tetragonal Bi5Ca8S (I-4, no. 82), In_{Bi} defect (site 1 of 2), 1/10 substitution
functional: r2SCAN
substitution energy E_sub: 1.56 eV

SrMg2SnSi (I4mm), Ge substituting for Sn, 1 in 5
functional: r2SCAN
substitution energy E_sub: -0.08 eV

tetragonal In2Se4Zn (I4_1/amd, no. 141), Ga_{Zn} defect, 1/4 substitution
functional: PET-OMat-S (machine-learned potential)
substitution energy E_sub: 0.40 eV

trigonal Al3Pt2 (P-3m1, no. 164), Zr_{Al} defect (6-fold site), 1/18 substitution
functional: PBEsol
substitution energy E_sub: 1.12 eV

orthorhombic Na2O4Pd3 (Immm, no. 71), Cu_{Pd} defect (site 2 of 2), 1/12 substitution
functional: PBEsol
substitution energy E_sub: -0.07 eV

2H-MoTe2 (P63/mmc), Lu substituting for Mo, 1 in 8
functional: vdW-DF-C09
remark: doubtful: it includes the strain energy of another functional's geometry
substitution energy E_sub: -0.59 eV

cubic Cs2F6KNi (Fm-3m, no. 225), Ba_{Cs} defect, 1/8 substitution
functional: OFR2
remark: doubtful: it includes the strain energy of another functional's geometry
substitution energy E_sub: -3.70 eV

Sc2Pd (Fd-3m), Mg substituting for Sc (14-fold site), 1 in 16
functional: HSE06
remark: doubtful: it includes the strain energy of another functional's geometry
substitution energy E_sub: 0.40 eV